First-principles data

the dissociation of MoO2Br2* into MoOBr2* and O* on Si-terminated hexagonal MoSi2(10-11) was studied in rev-vdW-DF2, where its Mo-O separation at the saddle point for the dissociating bond equals 3.14 Å, its magnitude of the imaginary frequency at the transition state in the rigid-slab approximation equals 123 cm⁻¹, its q_ads(TS), net Bader charge equals -2.54 e and its zero-point energy correction to the forward activation energy equals -0.02 eV. A Zn atom (bonded to 4 O; 3.37 Å from the defect) at an O vacancy holding one H (charge +1; as H on metal; the missing O was bonded to 2 Ga and 1 Zn; nearest metals Ga at 1.7 Å, Ga at 1.8 Å, Zn at 3.4 Å, Ga at 3.9 Å and In at 3.9 Å) in low-density a-InGaZnO4 model with ρ = 5.24 g·cm⁻³ was studied in HSE06 on r2SCAN geometries (remark: such values missed their lab check; a learned potential made the glass), where its ⁶⁷Zn quadrupolar coupling constant C_Q equals 23.0 MHz. Within PBEsol on rescaled r2SCAN geometries, the Al-O pair (Al on Si's site and O off-centre on a vacant Ni site) in NiSi (Pnma) (MnP type structure, 96-site supercell, 1.81 Å apart, on lattice sites 2.36 Å apart, sharing no host neighbours, O beside 2 Si) (remark: not checked against measurements; may include binding to the vacancy beside O) is found to have a binding energy (positive for attraction) of 0.245 eV. Within RPBE//r2SCAN+rVV10, the reaction Cl* → Cl(g) (desorption of a radical) at a surface Si atom on otherwise H-terminated 4H-SiC(11-20) (adjacent C-H group, surface supercell of 1.07 nm²) (remark: not checked against measurements) is found to have an energy of desorption of 4.25 eV. One CO2 molecule in organosilicate glass (SiCOH) with one methyl group to three Si (modelled as Si30C10O55H30) (at one cell's lowest site, centred 2.47 Å from the nearest atom of the undisturbed glass, closest contact C to H 2.62 Å) was studied in PBE0-D3(BJ) on r2SCAN+rVV10 geometries (remark: not checked against measurements; the glass is a bond-switching model), where its dissolution energy (referenced to the free gas, negative if favorable) equals -0.33 eV. the gas-phase reaction MoH2Cp2 + cyclo[OSiH2OSiH2OSiH2OSiH2] → MoH(OSiH2OSiH2OSiH2OSiH3)Cp2 (second reactant: a molecular model of a siloxane ring of four Si; surface modeled: silica) was studied in PBE0-D3(BJ)//ωB97X-D3(BJ) (remark: not checked against measurements; part of the path wasn't followed, so the barrier may be higher), where its singlet TS enthalpy relative to isolated reactants (T = 298 K) equals 184.6 kJ mol⁻¹. Interstitial Zr in diamond cubic Si (Fd-3m) (net spin 3 μB at charge +1 and 2 μB at charge 0) was studied in hybrid DFT (HSE06) (remark: the spin is unsure; such energies were too low in their lab check), where its photon energy of vertical emission on electron capture at charge +1, if radiative equals 0.22 eV, its vertical excitation energy from the defect level to the CBM, initial charge state 0 equals 0.34 eV, its E_em^vert (h⁺ capture, initial q = 0) equals 0.80 eV and its vertical optical ionization energy, hole to the valence band, initial charge state +1 equals 0.92 eV. the combined attack of HF and H3O⁺ on a MoO2(OH)-OMoO2OH cluster representing MoO3 with Mo–O bond rupture in aqueous medium (via initial addition of the incoming ligand to the metal, 1 M etchant as a preformed complex, 3 added explicit waters) was studied in ωB97M-V/SMD//B3LYP-D4 (remark: this method missed its lab check; includes the metal's uptake of water; the metal may hold too few waters; forms with a further bridge, which can be much lower, were left out), where its ΔG_RC relative to isolated reactants (T = 25 °C) equals 37.2 kJ mol⁻¹, its relative Gibbs energy of intermediate 1 (bond intact, new group other than H2O on the metal center, 25 °C, separated reactants = 0) equals 3.2 kJ mol⁻¹, its Gibbs free energy change from the isolated reactants to the second transition state (hydrogen transfer) at 25 °C equals 6.5 kJ mol⁻¹, its relative free energy of the bond-intact second intermediate bearing a new non-aqua ligand on the metal (25 °C, sum of isolated reactants set to zero) equals 6.3 kJ mol⁻¹ and its Gibbs free energy of the product complex relative to the separated reactants at 25 °C equals 34.9 kJ mol⁻¹.